crystal, system, theory, remark, result
amorphous SiO2 with 4.1 OH per nm², "MoF6 adsorbed on a full inhibitor layer of trimethoxy(propyl)silane (bound by Si(nPr)(OMe)3 + H* → SiC5H13O2* + CH4O; 2.8 per nm²), 1.45 nm² cell, gas at 10 Pa", transition-state theory on rev-vdW-DF2//r²SCAN+rVV10, not checked against measurements; one patch of a glass that a learned potential made; the slab has a lower form; with estimated vibrations, "log10 of the equilibrium fractional coverage of the molecular (non-dissociated) precursor state at 400 °C, ignoring its reactions -10.7"
non-crystalline HfO2 with 6.7 surface OH groups per square nanometer, "tetrakis(dimethylamido)hafnium adsorbed on a full inhibitor layer of butanethiol (bound by BuSH + OH* → C4H9S* + H2O; 3.3 per nm²), less one molecule per cell,, 1.19 nm² supercell, gas pressure 10 Pa", transition-state theory on ωB97M-V//r²SCAN+rVV10, not checked against measurements; one patch of a glass that a learned potential made; with estimated vibrations, "log10 of the equilibrium fractional coverage of the molecular (non-dissociated) precursor state at 250 °C, ignoring its reactions -7.9"